DFT results

According to HSE06 hybrid DFT, SrB₂S₄ (space group I422) has a calculated band gap of 3.54 eV.
According to r2SCAN meta-GGA, Li₄P₂O₇ (space group P1̄) has a bulk modulus of 58 GPa.
At the an optimally tuned hybrid (PBE-based, with a spin-orbit correction) level, tetragonal GeO₂ shows a calculated excess of the least direct gap over the band gap, by the optimally tuned hybrid of 0.00 eV.
According to r2SCAN meta-GGA, AlPd₂Li (space group Fm3̄m) has a density of 7.66 g/cm³, an energy above competing phases of -40 meV/atom, a cohesive energy of 4.15 eV/atom and a states at Fermi level of 0.42 per eV per atom.
According to PET-OMat, anharmonic (SCPH), static frequency at 300 K, on a structure that the potential relaxed and DFT didn't, chalcopyrite ZnSiAs2 (space group I-42d) (temperature: 300) has a static frequency of the lowest optical mode at Γ at 300 K by SCPH in a learned potential of 70 cm⁻¹.
At the r2SCAN meta-GGA level, CuHoPF (space group P4/nmm) shows a volume of 14.3 Å³/atom.
At the r2SCAN meta-GGA level, PdAsS (space group P2₁3) shows a density of 6.59 g/cm³, an energy above competing phases of -50 meV/atom, a cohesive energy of 3.72 eV/atom and a states at Fermi level of 0.48 per eV per atom.
At the r2SCAN meta-GGA level, Zr₂NiN₂ (space group I4/mmm) shows a net moment of 0.00 μB/atom.